First-principles data

Compound	Symmetry	System	Functional	Remark	Quadrupole coupling eQVzz/h of ⁵¹V [MHz]
2H-AlN	-	vanadium substituting for aluminum, charge -1, spin 3/2, about C1 symmetry, nucleus: V with 4 N at 2.06 to 2.11 Å, part of the defect and with the most spin	r2SCAN on HSE06 geometries	not checked against measurements; the sign means little, as η is near 1	5.48
4H-SiC	-	scandium substituting for silicon paired with vanadium substituting for silicon, 4H polytype, charge -1, spin 1/2, on the quasi-cubic site of Si and the quasi-cubic site of Si, about C1 symmetry, nucleus: V with 4 C at 1.88 to 2.00 Å, part of the defect and with the most spin	r2SCAN on HSE06 geometries	not checked against measurements	-3.82
HfSiO4	I41/amd, #141	vanadium substituting for hafnium, charge 0, spin 1/2, about D2d symmetry, nucleus: V with 8 O at 2.05 to 2.17 Å, part of the defect and with the most spin	PBEsol on HSE06 geometries	not checked against measurements	-11.8
diamond cubic Si	-	substitutional gold impurity paired with a vanadium interstitial, charge -1, spin 3/2, about C3v symmetry, nucleus: V with 9 Si at 2.49 to 2.72 Å and 1 Au at 2.61 Å, part of the defect and with the most spin	DD-PBE0 on HSE06 geometries	not checked against measurements; sensitive to the k-mesh	1.17